Simulation summary

inverse spinel MgGa2O4 (Imma), interstitial O | HSE (remark: further charges may be stable) | transition level above valence band (+1/0): 1.02 eV | transition level below conduction band (+1/0): 3.53 eV | transition level above valence band (0/-2): 3.78 eV | transition level below conduction band (0/-2): 0.77 eV
Sr4Se3S (R-3m), Se vacancy, site 6c at 0 0 0.25 | r2SCAN+rVV10 with HSE06 band edges (remark: further charges may be stable) | transition level above valence band (+2/+1): 1.36 eV | transition level below conduction band (+2/+1): 1.73 eV | transition level above valence band (+1/0): 2.58 eV | transition level below conduction band (+1/0): 0.51 eV
ordered Mg₀.₅Cd₀.₅SiAs₂ (#82), iron on the magnesium site | HSE | transition level above valence band (0/-1): 1.70 eV | transition level below conduction band (0/-1): 0.19 eV
perovskite LaTmO₃, cerium on the lanthanum site | HSE (remark: 4f levels left out) | transition level above valence band (+1/0): 2.41 eV | transition level below conduction band (+1/0): 4.04 eV | transition level above valence band (0/-1): 6.29 eV | transition level below conduction band (0/-1): 0.16 eV